DFT results

With vdW-DF2, we obtain for CdGaBiSe in R3m a bulk modulus K of 31 GPa.
With SevenNet-l3i5 (machine-learned potential), we obtain for YGeTaO6 in P-31c, no. 163 a bulk modulus K of 153 GPa.
Calculations on YScTl2S4 (yttrium scandium thallium sulfide) in P2/m, no. 10 with r2SCAN yield a bulk modulus K of 53 GPa.
Calculations on SrNiO2 (strontium nickel oxide) in P4/mmm, no. 123 with PET-OMat-S (machine-learned potential) yield a bulk modulus K of 96 GPa.
Calculations on Hf2SSe3 in P3m1 with rev-vdW-DF2 yield a bulk modulus K of 36 GPa.
With SevenNet-l3i5 (machine-learned potential), we obtain for CdGeTeO6 in P312, no. 149 a bulk modulus K of 110 GPa.
With PBEsol, we obtain for Mg3GeS2Se2 in Cmmm, no. 65 a bulk modulus K of 71 GPa.
Calculations on YSeCl in Pmmn, no. 59 with rev-vdW-DF2 yield a bulk modulus K of 28 GPa.
Calculations on Ti3SnO (titanium tin oxide) in Pm-3m, no. 221 with SevenNet-0 (machine-learned potential) yield a bulk modulus K of 137 GPa.
With PET-OMAD-S (machine-learned potential), we obtain for Mg2Cd2TeSe3 in Pm a bulk modulus K of 45 GPa.
Calculations on PtPd3Ni4 intermetallic in I4/mmm, no. 139 with EAM (force field) yield a bulk modulus K of 170 GPa.
With PET-OMat-S (machine-learned potential), we obtain for Sc2Rh4SnGe in P4/nmm a bulk modulus K of 159 GPa.
With PET-MAD-S 1.6 (machine-learned potential), we obtain for Ti3ZnN2 (titanium zinc nitride) in P63/mmc, no. 194 a bulk modulus K of 161 GPa.
With SevenNet-0 (machine-learned potential), we obtain for Ce2IrGe (cerium iridium germanide) in P21/m, no. 11 a bulk modulus K of 84 GPa.
Calculations on Mn2Fe3Ni3 intermetallic in R-3m, no. 166 with MEAM (force field) yield a bulk modulus K of 169 GPa.
With SevenNet-l3i5 (machine-learned potential), we obtain for Pb3CdBi intermetallic in P21/m, no. 11 (on the lattice of In3CdBi) (remark: doubtful: it relaxed to a cell whose proportions differ from the given one's by over 8%) a bulk modulus K of 52 GPa.